DFT results

Within r2SCAN meta-GGA, BaGa2Se4 [No. 66] is found to have a K_0 of 30 GPa.
Hf10InGa3C6Sb [No. 156] was studied in DFT (PBEsol), where its K_0 equals 143 GPa.
Within r2SCAN meta-GGA, Cs2Zn3S4 [No. 72] is found to have a K_0 of 33 GPa.
ZnAlAsS [Pmn21] was studied in r2SCAN meta-GGA, where its K_0 equals 74 GPa.
WGaB [No. 63] was studied in r2SCAN meta-GGA, where its K_0 equals 246 GPa.
Ba3PtO4 [No. 2] was studied in r2SCAN meta-GGA, where its K_0 equals 92 GPa.
Within r²SCAN+U, InCrO3 [No. 62] is found to have a K_0 of 213 GPa.
Within r²SCAN+D4, Ir3Pt2Bi2Sb4 [P-3m1] is found to have a K_0 of 106 GPa.
Within r2SCAN meta-GGA, Ba10RuO11 [Immm] is found to have a K_0 of 80 GPa.
KZr2TaON3 [R3m] was studied in DFT (PBEsol), where its K_0 equals 173 GPa.
ZrW2N4 [No. 58] was studied in r²SCAN+rVV10, where its K_0 equals 278 GPa.
Within r²SCAN+rVV10, In5Te [No. 164] is found to have a K_0 of 41 GPa.
Within r2SCAN meta-GGA, YHf15Ge16 [No. 8] is found to have a K_0 of 132 GPa.
WTe2 [R3m] was studied in r²SCAN+D4, where its K_0 equals 37 GPa.
Within r²SCAN+D4, Li14Pt5B10C10 [No. 166] is found to have a K_0 of 152 GPa.
Within r2SCAN meta-GGA, Ba4NiFeMo2O12 [No. 123] is found to have a K_0 of 147 GPa.
Within r2SCAN meta-GGA, ZnAlON [No. 76] is found to have a K_0 of 151 GPa.
Bi2Zr5O13 [No. 14] was studied in r2SCAN meta-GGA, where its K_0 equals 108 GPa.
Within r2SCAN meta-GGA, HfTi2N3 [Immm] is found to have a K_0 of 280 GPa.
LiCoSi2O6 [No. 15] was studied in r2SCAN meta-GGA, where its K_0 equals 152 GPa.
gallium molybdate [No. 230] was studied in r²SCAN+U, where its K_0 equals 61 GPa.
Rb3MgRh3Sn3O14 [P1] was studied in r2SCAN meta-GGA, where its K_0 equals 63 GPa.
Co2CrGe [Fm-3m] was studied in r2SCAN meta-GGA, where its K_0 equals 222 GPa.
SrLaSc3RuSn2 [No. 62] was studied in r2SCAN meta-GGA, where its K_0 equals 55 GPa.